{"compound": "Si-doped InAlP2 (P4̅m2), 3.12% Si_P, 6.8×10²⁰ cm⁻³", "system": "ordered alloy, periodically repeated neutral dopants, lattice constants fixed at the undoped r2SCAN values, no SOC", "method": "HSE06 on r2SCAN geometries", "remark": "not checked against measurements", "energy of the conduction valley at 0.21 of the way from Γ to Z relative to the band edge (undoped host) [eV]": 0.135, "change on doping in the energy of the conduction valley at 0.21 of the way from Γ to Z relative to the band edge [eV]": 0.007, "energy of the conduction valley at R relative to the band edge (undoped host) [eV]": 0.323, "change on doping in the energy of the conduction valley at R relative to the band edge [eV]": 0.004}